According to DFT (r2SCAN), RuTcTi<sub>2</sub> [Fm-3m] has a perceptual lightness L* of 83, a color coordinate a* of -3, a yellowness (b*) of 2 and a CIE 1976 a,b chroma of 4.
At the r²SCAN+rVV10 level, SSeV [R-3m] shows a perceptual lightness L* of 72, a color coordinate a* of 0.00, a yellowness (b*) of 11 and a CIE 1976 a,b chroma of 11.
According to DFT (r2SCAN), ScRh2Pt [P4/mmm] has a perceptual lightness L* of 81, a color coordinate a* of 12, a yellowness (b*) of 4 and a CIE 1976 a,b chroma of 13.
According to DFT (r2SCAN), Ge<sub>4</sub>Mg<sub>3</sub>Pt<sub>4</sub> [Immm] has a perceptual lightness L* of 80, a color coordinate a* of -2, a yellowness (b*) of 4 and a CIE 1976 a,b chroma of 4.
At the DFT (r2SCAN) level, Ni<sub>2</sub>SnY<sub>2</sub> [P4/mbm] shows a perceptual lightness L* of 78, a color coordinate a* of 4, a yellowness (b*) of 0.00 and a CIE 1976 a,b chroma of 4.
According to DFT (r2SCAN), Al<sub>3</sub>La<sub>2</sub>Pt<sub>4</sub>Sc [P-4m2] has a perceptual lightness L* of 75, a color coordinate a* of 1, a yellowness (b*) of 6 and a CIE 1976 a,b chroma of 6.
According to DFT (r2SCAN), CdEr<sub>2</sub>Ge<sub>2</sub> [P4/mbm] has a perceptual lightness L* of 75, a color coordinate a* of -1, a yellowness (b*) of -1 and a CIE 1976 a,b chroma of 2.
According to DFT (r2SCAN), C<sub>2</sub>PtU<sub>2</sub> [I4/mmm] has a perceptual lightness L* of 73, a color coordinate a* of -2, a yellowness (b*) of 1 and a CIE 1976 a,b chroma of 3.
At the r²SCAN+rVV10 level, Ca<sub>2</sub>GaPt [R3m] shows a perceptual lightness L* of 79, a color coordinate a* of 2, a yellowness (b*) of 16 and a CIE 1976 a,b chroma of 16.
According to DFT (r2SCAN), Nb<sub>4</sub>Ta<sub>3</sub> [I4/mmm] has a perceptual lightness L* of 74, a color coordinate a* of 3, a yellowness (b*) of -4 and a CIE 1976 a,b chroma of 5.
According to DFT (r2SCAN), Ag<sub>3</sub>Pd<sub>4</sub>Sc [I4/mmm] has a perceptual lightness L* of 81, a color coordinate a* of 0.00, a yellowness (b*) of 1 and a CIE 1976 a,b chroma of 1.
According to DFT (r2SCAN), MgRh<sub>2</sub>Sc<sub>4</sub> [R-3m] has a perceptual lightness L* of 69, a color coordinate a* of 6, a yellowness (b*) of -3 and a CIE 1976 a,b chroma of 6.